{"formula": "rutile germanium oxide", "case": "interstitial Pd atom, in the lowest form on its migration path", "xc": "hybrid DFT (HSE06)", "remark": "not checked against measurements", "relaxation volume of the defect with charge +2, electron chemical potential at the VBM [Å³]": 22.2, "relaxation volume in charge state +2 with the Fermi level at the conduction band minimum [Å³]": 39.1}
{"formula": "clean amorphous Al2O3 surface", "case": "etch step *AlF2 + HF(g) → *AlF2-F + H (on 1 O), where F is shared with Al (HF splitting its H-F bond; once the site has reacted with 2 HF), at a site with one Al that starts bonded to F at 1.67, F at 1.75, O at 1.87, O at 1.89 and O at 1.94 Å, 1.11 nm² cell", "xc": "r2SCAN+rVV10", "remark": "one patch of a glass that a learned potential made", "pre-reaction highest occupied energy level of the slab with respect to vacuum [eV]": -8.03, "lowest unoccupied orbital energy of the initial slab on the absolute vacuum scale [eV]": -3.64}